- BCl(OSiH3)⁺ + Cl + 2e⁻ channel in electron ionization of gaseous BCl2(OSiH3): ωB97M-V//ωB97X-D3(BJ) (remark: not checked against measurements) thermochemical threshold energy at 0 K 11.48 eV
- gas-phase dissociative electron attachment e⁻ + MgCl(NMe2) → Mg(NMe2)⁻ + Cl: B2GP-PLYP-D3(BJ)//ωB97X-D3(BJ) (remark: not checked against measurements) thermochemical threshold energy at 0 K 3.68 eV
- the gas-phase dissociative ionization e⁻ + MoO2Cl2(OH2) → MoO2Cl2⁺ + H2O + 2 e⁻: r²SCAN-D4//ωB97X-D3(BJ) (remark: not checked against measurements) thermochemical threshold energy at 0 K 11.70 eV
- the gas-phase dissociative electron attachment e⁻ + SiCl(NMe2)2 → SiCl(NMe2) + NMe2⁻: ωB97M-V//ωB97X-D3(BJ) (remark: not checked against measurements) thermochemical threshold energy at 0 K 1.32 eV
- dissociative attachment process e + PtOF2 → O⁻ + PtF2 in the gas phase: r²SCAN-D4//ωB97X-D3(BJ) (remark: not checked against measurements) thermochemical threshold energy at 0 K 1.39 eV
- gas-phase dissociative ionization e⁻ + SbMe2 → SbMe⁺ + CH3 + 2 e⁻: r²SCAN-D4//ωB97X-D3(BJ) (remark: not checked against measurements) thermochemical threshold energy at 0 K 10.18 eV
- dissociative attachment process e + SF3Cl → F⁻ + SF2Cl in the gas phase: ωB97M-V//ωB97X-D3(BJ) (remark: not checked against measurements) thermochemical threshold energy at 0 K 0.46 eV
- gas-phase dissociative ionization e⁻ + Se(tBu)Cl → Se(tBu) + Cl⁺ + 2 e⁻: B2GP-PLYP-D3(BJ)//ωB97X-D3(BJ) (remark: not checked against measurements) thermochemical threshold energy at 0 K 15.56 eV